{"formula": "initially unmodified, bare monoclinic WO3(001) in which 5.5 O per square nanometre have each given way to 2 Br", "case": "reaction O(surface) + 2 HBr(g) → 2 Br(surface) + H2O(g), periodic surface cell, 1.08 nm² in area", "xc": "r²SCAN+rVV10", "remark": "not checked against measurements; a rebuilt layer, which a real surface needn't reach", "integral reaction energy at this coverage, averaged from zero coverage [eV]": -0.27, "mean ΔE_rxn from 3.7 nm⁻² up to this coverage [eV]": 0.96}
{"formula": "amorphous oxide with a metal composition of In:Ga:Zn = 1:4:1", "case": "Zn atom (bonded to 4 O; to 5 O without the defect; 3.76 Å from the defect) at interstitial H (charge -1; as a hydroxyl; nearest metals In at 2.4 Å, Ga at 2.5 Å, Ga at 2.7 Å, In at 2.8 Å and In at 2.8 Å)", "xc": "r2SCAN", "remark": "such values missed their lab check; a learned potential made the glass; metals trap two of the electrons, and in HSE06 such forms are almost never as stable as charge +1; includes a lasting rearrangement of the glass", "⁶⁷Zn quadrupolar coupling constant C_Q [MHz]": 13.1, "EFG asymmetry parameter η": 0.42}
{"formula": "pseudomorphic Si0.75Ge0.25 on Si(001)", "case": "Si atom (bonded to 1 H at 1.68 Å, 3 Si at 2.33 to 2.34 Å and 1 Ge at 2.57 Å; bonded to the added H; 7.8 Å into the Si0.75Ge0.25 from the other interface) at interstitial H (charge -1; 7.8 Å into the Si0.75Ge0.25 from the interface) in a stack", "xc": "PBEsol ΔSCF on HSE06 geometries", "remark": "atoms' shifts narrowly missed their lab check; one small model of the interface; the frozen core made Si's shifts 12% too large in test molecules", "Si 2p CLS vs. the same atom with the defect absent [eV]": -0.38, "Si 2p chemical shift due to initial-state effects, relative to the same atom in the defect-free system [eV]": -0.41, "final-state relaxation contribution to the Si 2p BE shift vs. the same atom with no defect [eV]": 0.03}
{"formula": "amorphous In-Zn-O with In:Zn = 1:3", "case": "O atom (bonded to 1 In and 3 Zn; 3.81 Å from the defect) at an O vacancy holding two H (charge +2; as one H on metal and a hydroxyl; the missing O was bonded to 3 In and 1 Zn; nearest metals Zn at 1.7 Å, In at 2.0 Å, In at 2.6 Å, In at 3.0 Å and In at 3.6 Å)", "xc": "HSE06 on r²SCAN geometries", "remark": "such values missed their lab check; a learned potential made the glass; the sign means little, as η is near 1", "¹⁷O quadrupole coupling constant (C_Q) [MHz]": 1.68}
{"formula": "initially clean Cu2O(111) with 4.8 nm⁻² of O replaced, each by 2 Cl", "case": "reaction O(surface) + 2 HCl(g) → 2 Cl(surface) + H2O(g), periodic surface cell, 1.24 nm² in area", "xc": "HSE06//r²SCAN+rVV10", "remark": "not checked against measurements; a rebuilt layer, which a real surface needn't reach", "integral reaction energy at this coverage, averaged from zero coverage [eV]": -2.33, "mean ΔE_rxn from 2.4 nm⁻² up to this coverage [eV]": -2.37}
{"formula": "interstitial-type F defect near the boundary of non-crystalline Al2O3 on non-crystalline InGaZnO4", "case": "0.2 Å into the amorphous Al2O3 from interface 1, bonded to 2 Al at charge +1, bonded to 3 Al at charge -1, Fermi level at the VBM of amorphous InGaZnO4, against F2 molecules", "xc": "r2SCAN", "remark": "one site in one model; includes a wider rearrangement of the stack; not checked against measurements", "ΔHf (q = 0) [eV]": -1.35}
{"formula": "the reaction ScCp3* + H* → ScCp2* + CpH* on Sc/Si-terminated ScSi(010) (axes c < a < b)", "xc": "optB88-vdW//rev-vdW-DF2", "remark": "this method puts whole depositions too far uphill; an adsorbate's ring lies on the surface, and has nearly left its metal", "reaction energy for separately adsorbed reactants and products [eV]": -0.02}
{"formula": "amorphous Ga2O3", "case": "Ga atom (bonded to 4 O; 3.73 Å from the defect) at interstitial H (charge -1; as a hydroxyl; nearest metals Ga at 2.4 Å, Ga at 2.4 Å, Ga at 2.9 Å, Ga at 3.3 Å and Ga at 3.4 Å)", "xc": "HSE06 on r²SCAN geometries", "remark": "such values missed their lab check; a learned potential made the glass; metals trap two of the electrons; includes a lasting rearrangement of the glass", "⁷¹Ga NMR quadrupolar coupling parameter C_Q [MHz]": -8.4}
{"formula": "the gas-phase protolysis Al(C2H5)Cl2 + HCl → AlCl3 + C2H6", "xc": "CCSD(T)//ωB97X-D3(BJ)", "ΔrH(298 K) [kJ mol⁻¹]": -147.8}
{"formula": "amorphous Ga-Zn-O with Ga:Zn = 5:1", "case": "Ga atom (bonded to 4 O; 2.92 Å from the defect) at an O vacancy holding one H (charge +1; as H on metal; the missing O was bonded to 3 Ga; nearest metals Ga at 1.7 Å, Ga at 2.3 Å, Ga at 2.5 Å, Ga at 2.9 Å and Ga at 3.3 Å)", "xc": "HSE06 on r²SCAN geometries", "remark": "such values missed their lab check; a learned potential made the glass", "⁷¹Ga NMR quadrupolar coupling parameter C_Q [MHz]": 26.5}
{"formula": "Ta2AlC", "sg": "P63/mmc, hexagonal", "case": "Cl bound to the C vacancy, Cl coordinated by 6 Ta and 6 C", "xc": "r2SCAN", "Bader charge on Cl [e]": -1.10, "Cl Bader volume [Å^3]": 14.0}
{"formula": "germanium-silicon bond oxidation by an aqueous etchant of H2O2 plus HF in the GeH(SiH3)(OH)-SiH3 cluster used to model SiGe", "case": "1 mol dm⁻³ preassociated etchant, 3 further water molecules treated explicitly, oxidation in more than one elementary step", "xc": "ωB97M-V/C-PCM//B3LYP-D4", "remark": "this method missed its lab check; ωB97M-V's barriers for Ge and SiGe are far above those from measured etch rates", "maximum Gibbs energy rise from the reactants or any minimum to a later transition state at 25 °C [kJ mol⁻¹]": 71.3, "decadic logarithm of the Eyring–Polanyi rate per bond in s⁻¹ at 25 °C with the pre-formed etchant complex at 1 mol dm⁻³": 0.3}